DFT results

magnesia (space group No. 225), Hᵢ-Sc_Mg complex, charge +1, spin 1/2, about C3v symmetry, nucleus: O with 1 H at 1.98 Å, 5 Mg at 2.08 to 2.23 Å and 1 Sc at 2.13 Å, 1.98 Å from the atom with the most spin, mean of 3 alike / HSE06 hybrid DFT (remark: this charge is never the stable one) / isotropic ¹⁷O HFCC: -56.0 MHz / A_dip(¹⁷O) (A∥ = A_iso + 2A_dip): -16.7 MHz / e²qQ/h for ¹⁷O: 0.43 MHz / η: 0.04 / N↑ − N↓ in the atom's Voronoi cell: 0.097 electrons / s-orbital spin population in the atom's PAW sphere: 0.007 electrons